Simulation summary

DD-PBE0 on HSE06 geometries gives the complex formed by H at an interstitial site and a vacant N site in wurtzite GaN (P6_3mc, hexagonal) (charge +1, spin 1/2, about Cs symmetry, nucleus: Ga with 1 H at 1.79 Å and 3 N at 1.90 to 1.91 Å, 3.46 Å from the atom with the most spin) (remark: this charge is never the stable one; the isotropic part lacks core polarization) an isotropic hyperfine parameter a(⁶⁹Ga) of 101 MHz and a ⁶⁹Ga anisotropic hyperfine parameter b (A∥ = a + 2b) of 9.28 MHz.
DD-PBE0 on HSE06 geometries gives the complex formed by H at an interstitial site and a C-on-O substitution in β-Ga2O3 (charge 0, spin 1/2, on the O site with 3 Ga at a mean 1.91 Å, about Cs symmetry, nucleus: Ga with 5 O at 1.94 to 2.08 Å and 1 C at 2.09 Å, 2.09 Å from the atom with the most spin, mean of 2 alike) (remark: this charge is never the stable one; the isotropic part lacks core polarization) an isotropic hyperfine parameter a(⁶⁹Ga) of 193 MHz and a ⁶⁹Ga anisotropic hyperfine parameter b (A∥ = a + 2b) of 26.1 MHz.
PBEsol on HSE06 geometries predicts that the complex formed by a vacant Ga site and an Al-on-Ga substitution in monoclinic InGaZnO4 (P2/m, monoclinic) (Ga and Zn ordered in rows, charge -2, spin 1/2, about Cs symmetry, nucleus: Ga with 4 O at 1.80 to 1.94 Å, 4.09 Å from the atom with the most spin, mean of 2 alike) (remark: the isotropic part lacks core polarization) has an isotropic hyperfine parameter a(⁶⁹Ga) of -4.88 MHz and a ⁶⁹Ga anisotropic hyperfine parameter b (A∥ = a + 2b) of 0.14 MHz.
DD-PBE0 on HSE06 geometries predicts that a vacant Ga site in 3C-GaP (charge 0, spin 3/2, about Td symmetry, nucleus: Ga with 4 P at 2.36 Å, 7.16 Å from the atom with the most spin, mean of 4 alike) (remark: the isotropic part lacks core polarization) has an isotropic hyperfine parameter a(⁶⁹Ga) of -0.88 MHz and a ⁶⁹Ga anisotropic hyperfine parameter b (A∥ = a + 2b) of 0.02 MHz.
r2SCAN on HSE06 geometries gives a vacant Ga site in zincblende GaAs (charge 0, spin 3/2, about C3v symmetry, nucleus: Ga with 4 As at 2.45 to 2.47 Å, 4.63 Å from the atom with the most spin, mean of 6 alike) (remark: the isotropic part lacks core polarization; in a test radical the isotropic part was over 25% off the all-electron value) an isotropic hyperfine parameter a(⁶⁹Ga) of -7.08 MHz and a ⁶⁹Ga anisotropic hyperfine parameter b (A∥ = a + 2b) of 2.41 MHz.
HSE predicts that C on O's site next to Ga on Si's site in alpha-quartz SiO2 (P3221) (charge 0, spin 1/2, about C1 symmetry, nucleus: Ga with 2 O at 1.75 to 1.77 Å and 1 C at 1.89 Å, part of the defect, 1.89 Å from the atom with the most spin) (remark: the isotropic part lacks core polarization) has an isotropic hyperfine parameter a(⁶⁹Ga) of -247 MHz and a ⁶⁹Ga anisotropic hyperfine parameter b (A∥ = a + 2b) of 5.88 MHz.